| Compound | Symmetry | Case | Theory | Remark | Substitutional energy [eV] |
|---|---|---|---|---|---|
| c-In<sub>2</sub>O<sub>3</sub> | - | lutetium-on-indium substitution (site 1 of 2), 1 in every 16 substituted | r²SCAN+D3(BJ) | - | -4.7 |
| Ga<sub>6</sub>N<sub>3</sub>P<sub>2</sub>As | Pm | boron-on-gallium substitution (site 4 of 6), 1 in every 12 substituted | r²SCAN | - | 0.7 |
| VTi<sub>3</sub>C<sub>2</sub>N<sub>2</sub> | P4/mmm | tin-on-vanadium substitution, 1 in every 4 substituted | SG4 | doubtful: it includes the strain energy of another functional's geometry | 5.3 |
| 1T-HfTe2 | P-3m1 | Ge substituting for Te, 1 in 18 | MS0 | doubtful: it includes the strain energy of another functional's geometry | 2.5 |
| Hf4NbC5 | R-3m | N substituting for C (site 3 of 3), 1 in 20 | r²SCAN | - | -1.4 |
| K<sub>2</sub>H<sub>2</sub>AlOF<sub>5</sub> | Cmcm | cobalt-on-aluminum substitution, 1 in every 4 substituted | PBEsol | - | 7.5 |
| V<sub>2</sub>Ti<sub>2</sub>GeSi | P4mm | zirconium-on-vanadium substitution, 1 in every 8 substituted | MS1 | doubtful: it includes the strain energy of another functional's geometry | 1.0 |
| TiO | Pm | sulfur-on-oxygen substitution (site 1 of 9), 1 in every 18 substituted | HSE06 | doubtful: it includes the strain energy of another functional's geometry | 4.8 |